compound; space group; theory; result
Ba2GdInSe5; Cmc21; r2SCAN+rVV10; average spin moment per Gd atom including induced moments 7 Bohr magnetons
Sr2GaRuO6; C2/m; r2SCAN; average spin moment per Ru atom including induced moments 2.89 Bohr magnetons
EuBe3O4; #190; r2SCAN+U; average spin moment per Eu atom including induced moments 7 Bohr magnetons
Ag3FeV2O8; #15; r2SCAN+U; average spin moment per Fe atom including induced moments 5 Bohr magnetons
Rb3VF6; #12; r2SCAN+U; average spin moment per V atom including induced moments 2 Bohr magnetons
TlGdBeF6; #11; r2SCAN; average spin moment per Gd atom including induced moments 7 Bohr magnetons
TiSiTe3; #148; r2SCAN; average spin moment per Ti atom including induced moments 0.87 Bohr magnetons
Ta4FeRh; #124; r2SCAN; average spin moment per Fe atom including induced moments 0.78 Bohr magnetons
Sr2GdSbO6; P21/c; r2SCAN; average spin moment per Gd atom including induced moments 7 Bohr magnetons
NaLiTcF6; P-31c; r2SCAN; average spin moment per Tc atom including induced moments 3 Bohr magnetons
Y5Sc4Ga4; I4/m; r2SCAN; average spin moment per Sc atom including induced moments 0.12 Bohr magnetons
GdI3; #12; r2SCAN+rVV10; average spin moment per Gd atom including induced moments 7 Bohr magnetons